Computed values

| crystal | symmetry | method | remark | bulk elastic modulus [GPa] |
|---|---|---|---|---|
| Na2ThP2 | #164 | DFT-PBEsol | - | 50 |
| In4GeBi2Te | #121 | DFT-r2SCAN | - | 39 |
| Al13C2 | #166 | DFT-r2SCAN | - | 72 |
| YFeCd5 | #123 | MACE-MPA-0 (machine-learned potential) | not the ground state | 53 |
| Ag5CuO2Te | #123 | MACE-MPA-0 (machine-learned potential) | - | 58 |
| PdCu2Al | #123 | DFT-PBEsol | - | 165 |
| Ti3Ga5 | #47 | SevenNet-l3i5 (machine-learned potential) | - | 103 |
| Hf2MnPt9 | #139 | PET-OMat-S (machine-learned potential) | not the ground state | 222 |